Calculated properties

Calculations on NaCaPt2Cd in Pmmn with r²SCAN yield a calculated density of 8.65 g/cm3, a cohesive energy E$_{c}$ of 3.75 eV atom⁻¹ and a D(E$_{F}$) of 0.28 per eV per atom. Calculations on Ruddlesden-Popper Sr$_{2}$CoO$_{4}$ with GGA-PBEsol yield a calculated density of 5.72 g/cm3 and a D(E$_{F}$) of 0.48 per eV per atom. Calculations on BaCuAs in P63/mmc with HSE yield a volume per atom of 25 Å^3/atom. Calculations on Co3Si4O12 in C2/m with r²SCAN+U yield a calculated VBM–CBM gap of 2.0 eV.